Relaxed structures from a DFT study of the reaction AlI3* → AlI2* + I* on Al-terminated Al3Ta(110) precovered with 8.6 CH3O per nm²

They can include metastable forms and reference structures, such as a clean host or a free molecule. Learned potentials proposed many of the starting structures, and made any amorphous part.

A slab (Al66C12H36O12Ta18), relaxed in rev-vdW-DF2 with the first 48 atoms held:
144
Lattice="10.8783 0 0 -2.7196 12.8247 0 0 0 30" pbc="T T F"
Al 1.36 2.138 6
Al 4.079 2.138 6
Al 6.799 2.138 6
Al 9.518 2.138 6
Al -1.36 6.412 6
Al 1.36 6.412 6
Al 4.079 6.412 6
Al 6.799 6.412 6
Al -1.36 10.687 6
Al 1.36 10.687 6
Al 4.079 10.687 6
Al 6.799 10.687 6
Al 0 0 7.36
Ta 2.72 0 7.36
Al 5.439 0 7.36
Ta 8.159 0 7.36
Ta 0 4.275 7.36
Al 2.72 4.275 7.36
Ta 5.439 4.275 7.36
Al 8.159 4.275 7.36
Al 0 8.55 7.36
Ta 2.72 8.55 7.36
Al 5.439 8.55 7.36
Ta 8.159 8.55 7.36
Al 1.36 2.138 8.72
Al 4.079 2.138 8.72
Al 6.799 2.138 8.72
Al 9.518 2.138 8.72
Al -1.36 6.412 8.72
Al 1.36 6.412 8.72
Al 4.079 6.412 8.72
Al 6.799 6.412 8.72
Al -1.36 10.687 8.72
Al 1.36 10.687 8.72
Al 4.079 10.687 8.72
Al 6.799 10.687 8.72
Ta 0 0 10.079
Al 2.72 0 10.079
Ta 5.439 0 10.079
Al 8.159 0 10.079
Al 0 4.275 10.079
Ta 2.72 4.275 10.079
Al 5.439 4.275 10.079
Ta 8.159 4.275 10.079
Ta 0 8.55 10.079
Al 2.72 8.55 10.079
Ta 5.439 8.55 10.079
Al 8.159 8.55 10.079
Al -1.359 6.418 11.448
Al 1.359 6.418 11.447
Al 1.357 2.138 11.465
Al 4.083 2.14 11.466
Al 6.795 2.141 11.466
Al 9.521 2.138 11.464
Al 4.079 6.419 11.453
Al 6.799 6.418 11.452
Al -1.36 10.691 11.452
Al 1.36 10.691 11.453
Al 4.078 10.692 11.45
Al 6.8 10.692 11.451
Ta 2.719 0.009 12.716
Ta 8.158 0.012 12.712
Ta 0.001 4.289 12.705
Ta 5.439 4.297 12.713
Ta 2.716 8.538 12.683
Ta 8.161 8.537 12.683
Al 0 0.009 12.924
Al 5.439 0.012 12.924
Al 2.721 4.302 12.899
Al 8.159 4.303 12.898
Al -0.001 8.583 12.91
Al 5.438 8.592 12.902
Al 1.353 2.217 14.231
Al 4.099 2.222 14.236
Al 6.792 2.221 14.234
Al 9.535 2.219 14.232
Al -1.361 6.439 14.208
Al 1.358 6.437 14.207
Al 4.075 6.47 14.221
Al 6.8 6.47 14.222
Al -1.35 10.712 14.207
Al 1.335 10.72 14.208
Al 4.089 10.722 14.2
Al 6.775 10.726 14.201
O 0.005 1.913 15.517
O 5.449 1.917 15.522
O 2.726 2.314 15.525
O 8.167 2.321 15.525
O 2.716 6.244 15.5
O 8.159 6.247 15.501
O -0.001 6.547 15.508
O 5.437 6.686 15.506
O -0.009 10.42 15.544
O 5.43 10.436 15.525
O 2.716 10.691 15.514
O 8.146 10.686 15.515
H 0.899 0.177 16.219
H 4.587 0.164 16.224
H 6.359 0.189 16.229
H 10.006 0.169 16.225
H 1.916 8.886 16.209
H 8.958 8.901 16.245
H 3.673 9.028 16.336
H 7.195 9.002 16.302
C 0.011 0.793 16.41
C 5.463 0.796 16.415
H 3.572 4.595 16.422
H 7.305 4.598 16.426
C 2.731 9.582 16.435
C 8.119 9.577 16.437
H 1.782 4.676 16.487
H 9.095 4.684 16.495
C 2.709 5.266 16.542
C 8.166 5.271 16.546
H -0.011 8.344 16.558
C 0 7.263 16.746
C 2.73 2.203 16.944
C 8.178 2.209 16.944
C 5.435 6.897 16.913
C -0.014 10.934 16.878
C 5.427 10.887 16.881
H 0.849 11.592 17.046
H -0.936 11.498 17.072
H 4.519 11.469 17.093
H 6.306 11.514 17.084
H 8.187 1.15 17.25
H 4.54 7.462 17.213
H 6.331 7.457 17.217
H 2.728 1.145 17.25
H -0.888 6.986 17.333
H 0.901 7.003 17.322
H 1.837 2.692 17.362
H 3.63 2.685 17.357
H 7.282 2.687 17.366
H 9.074 2.7 17.352
H 5.431 5.929 17.444
H 0.013 1.146 17.454
H 5.456 1.148 17.459
H 2.769 5.767 17.523
H 8.102 5.776 17.525
H 2.63 9.965 17.464
H 8.172 9.964 17.469
H 5.452 10.022 17.565
H 0.04 10.103 17.602
